Calculated properties

crystal & space group & system & theory & result \\
\hline
NpHO & No. 166 & - & r2SCAN meta-GGA & H quadrupolar coupling magnitude 0.0091 MHz; maximum hydrogen nuclear quadrupole resonance (NQR) frequency 0.0084 MHz \\
Na$_{3}$BaCa$_{2}$BiSb$_{2}$ & No. 38 & - & r2SCAN+rVV10 & nearest-neighbour bond length d(Na–Bi) 3.05 Å; nearest-neighbour bond length d(Na–Sb) 3.07 Å; nearest-neighbour bond length d(Ca–Bi) 3.38 Å; nearest-neighbour bond length d(Na–Ba) 3.54 Å \\
LiBa$_{2}$AlSi$_{2}$ & No. 72 & - & r2SCAN meta-GGA & CIELAB lightness L* 74; colour parameter a* -1; CIELAB yellow-blue coordinate b* -1; C* 2 \\
Cs2HgCdF6 & Fm-3m & - & r2SCAN + SOC & valence-band spin splitting 0.00 meV; VB spin-splitting coefficient α 0.00 eV Å; spin splitting of the conduction band 0.00 meV; spin-splitting parameter α of the conduction band 0.00 eV Å \\
Al$_{2}$Np$_{2}$O$_{5}$ & No. 123 & - & r2SCAN+U & nearest-neighbour bond length d(Al–O) 1.88 Å; nearest-neighbour bond length d(Np–O) 2.62 Å \\
C$_{18}$H$_{13}$NO & No. 15 & - & r2SCAN+rVV10 shifted to the HSE06 gap & refractive index at 589 nm at 54° to the c axis 1.69; refractive index for 589 nm light polarised parallel to the b-axis 2.02; refractive index at 589 nm in a direction 17° from the a axis 2.11 \\
CoNiPd & No. 12 & - & r2SCAN meta-GGA & formation energy from the elements 0.03 eV per atom \\
Ba2MnSe3 & Cmcm & - & r2SCAN+rVV10 shifted to the HSE06 gap & calculated absorption threshold measured from the band-gap energy 0.51 eV; lowest photon energy with direct absorption coefficient α$_{dir}$ ≥ 10 μm⁻¹ 3.19 eV; direct absorption coefficient at 589 nm 0.00 per μm; photovoltaic efficiency limit of a 0.5 μm film from direct optical transitions 4.5 % \\
Li$_{3}$Ag$_{2}$Cl$_{6}$ & No. 12 & - & r2SCAN meta-GGA & μ_Ag 0.22 μB \\
Na$_{4}$Y$_{3}$InO$_{8}$ & No. 166 & - & r2SCAN meta-GGA & average QTAIM atomic volume of Na 8.4 Å³; average QTAIM atomic volume of Y 12.3 Å³; average QTAIM atomic volume of In 12.5 Å³; average QTAIM atomic volume of O 16.5 Å³ \\
C$_{17}$H$_{16}$N$_{2}$O & No. 1 & - & r2SCAN+rVV10 shifted to the HSE06 gap & lowest photon energy with direct absorption coefficient α$_{dir}$ ≥ 1 μm⁻¹ 5.07 eV; calculated absorption threshold measured from the band-gap energy 0.21 eV; lowest photon energy with direct absorption coefficient α$_{dir}$ ≥ 10 μm⁻¹ 5.27 eV; direct absorption coefficient at 589 nm 0.00 per μm; photovoltaic efficiency limit of a 0.5 μm film from direct optical transitions 0.0 % \\
Y2Ni4Ge3Sb & P-4m2 & - & r2SCAN meta-GGA & per-atom electron population of the occupied Ge(4p) states 3.1; occupied Ge 4p band center relative to the Fermi level -3.56 eV; per-atom electron population of the occupied Sb(5s) states 1.5; occupied Sb 5s band center relative to the Fermi level -10.63 eV; per-atom electron population of the occupied Sb(5p) states 3.4; occupied Sb 5p band center relative to the Fermi level -4.62 eV \\
MgHf$_{2}$Ir$_{3}$ & No. 123 & - & r2SCAN meta-GGA & compression modulus 176 GPa \\
monoclinic C6H8AgN3O2 & No. 4 & - & r2SCAN+rVV10 & stiffness coefficient c$_{44}$ 4.3 GPa; stiffness coefficient c$_{55}$ 23.9 GPa; stiffness coefficient c$_{66}$ 1.6 GPa; stiffness coefficient c$_{15}$ -15.8 GPa; stiffness coefficient c$_{25}$ 1.8 GPa; stiffness coefficient c$_{35}$ -13.2 GPa \\
AgAlSnS$_{4}$ & No. 74 & - & r2SCAN meta-GGA & mean net atomic charge of Ag from Bader analysis 0.45 e; mean net atomic charge of Al from Bader analysis 2.35 e; mean net atomic charge of Sn from Bader analysis 1.70 e; mean net atomic charge of S from Bader analysis -1.12 e \\
ordered ZrAsTe$_{0.5}$Se$_{0.5}$ & No. 44 & - & r2SCAN meta-GGA & reflectivity at 450 nm 40 %; reflectivity at 550 nm 43 %; reflectivity at 633 nm 44 %; reflectivity at 650 nm 44 % \\
K$_{3}$CuP$_{2}$S$_{7}$ & No. 14 & - & r2SCAN+rVV10 & S 3p-band center vs. VBM (occupied states) -2.65 eV \\
Sr$_{5}$Sb$_{2}$OS & No. 123 & - & r2SCAN+rVV10 & m$_{e}$* in the ab plane 0.21 m0; electron effective mass along c 0.98 m0 \\
ScNiGe$_{2}$ & No. 71 & - & r2SCAN meta-GGA & modulus of rigidity (G) 54.2 GPa; Young's modulus E 141 GPa; Poisson coefficient 0.30; ρ 6.42 g/cc; bulk modulus −V(∂P/∂V) 119 GPa; universal anisotropic index 0.63 \\
MnPd4 & I4/m & - & r2SCAN meta-GGA & plasma frequency 3.12 eV; root-mean-square Fermi velocity 2.31 ×10⁵ m/s; electrical resistivity times electron MFP 15.7 ×10⁻¹⁶ Ω m²; lowest free-carrier plasma energy 3.06 eV; ħω_p (max) 3.15 eV; ρ$_{0λ}$ along the best axis 15.5 ×10⁻¹⁶ Ω m² \\
MnZn$_{6}$ & No. 225 & - & r2SCAN meta-GGA & calculated energy gap 0.00 eV \\
Sr2LuIrO6 & P21/c & 193Ir Mössbauer spectrum & r2SCAN meta-GGA & Ir isomer shift relative to Ir metal -0.10 mm/s \\
Mg$_{2}$ZrNb$_{3}$N$_{6}$ & No. 12 & - & r2SCAN meta-GGA & formation energy from the elements -1.39 eV per atom \\
YAl2Sn & P4/mmm & - & r2SCAN meta-GGA & principal component of the electric field gradient at the tin site 16.6 ×10²¹ V/m²; asymmetry parameter η of the Sn EFG tensor 0.00 \\
ScIr$_{2}$Ga$_{2}$ & No. 127 & - & r2SCAN meta-GGA & g(E$_{F}$) 0.40 per eV per atom \\
Cs$_{3}$InS$_{3}$ & No. 12 & - & r2SCAN+rVV10 & conduction-band effective mass 0.37 m0 \\
Mg$_{3}$Ga$_{2}$Sn$_{2}$ & No. 12 & - & r2SCAN meta-GGA & real part of the dielectric constant at a wavelength of 633 nm 13; imaginary part of the dielectric function at 633 nm 24 \\
Co$_{3}$Si & No. 194 & - & r2SCAN meta-GGA & reflectivity at 450 nm 58 %; reflectivity at 550 nm 63 %; reflectivity at 633 nm 61 %; reflectivity at 650 nm 61 % \\
CaTi$_{2}$Bi$_{2}$O & No. 123 & - & r2SCAN meta-GGA & g(E$_{F}$) 0.24 per eV per atom \\
MnIn$_{2}$GaO$_{6}$ & No. 1 & - & r2SCAN+U & convex hull distance ΔE$_{hull}$ 57 meV/atom; ρ 6.66 g/cc \\
Co3Zn22 & C2/m & - & r2SCAN meta-GGA & V/N 13.6 Å³/atom \\
BaPdSn$_{3}$ & No. 107 & - & r2SCAN meta-GGA & plasma frequency 4.43 eV; root-mean-square Fermi velocity 7.87 ×10⁵ m/s; electrical resistivity times electron MFP 20.9 ×10⁻¹⁶ Ω m²; lowest free-carrier plasma energy 3.78 eV; ħω_p (max) 4.72 eV; ρ$_{0λ}$ along the best axis 19.1 ×10⁻¹⁶ Ω m² \\